First-principles data

When orthorhombic SnAg$_2$Te$_3$(0 1 0) (Fdd2) (6.8 Å thick film) is calculated with PET-OMat-S (machine-learned potential), the E$_{surf}$ is 0.25 J/m².

We ran DFT (PBEsol) on orthorhombic NiIrY$_2$(0 1 0) (Amm2) (3.9 Å thick film) and found that its E$_{surf}$ is 1.39 J/m².

We ran DFT (PBEsol) on the (11-20) surface of Ti3Pt2NiGe3 (P3m1) (8.2 Å film) and found that its E$_{surf}$ is 2.18 J/m².

When the (11-20) surface of SrMgNiGa (R3m) (4.2 Å film) is calculated with hybrid DFT (HSE06) (remark: doubtful: it includes the strain energy of another functional's geometry), the E$_{surf}$ is 0.80 J/m².